DFT results

Ni$_{2}$SiO$_{4}$ [Fd$\bar{3}$m, cubic], carbon incorporated on the nickel sublattice, 1 in 16; HSE06 hybrid DFT; calculated largest E$_{g}$ near the Fermi energy 3.634 eV; calculated energy gap between occupied and unoccupied states 3.634 eV; total spin moment per cell 30 μB; max. atomic spin moment m$_{s}$ 1.746 μB
In5Al3PSb7 [Pm]; HSE06 hybrid DFT; calculated largest E$_{g}$ near the Fermi energy 0.499 eV; calculated energy gap between occupied and unoccupied states 0.499 eV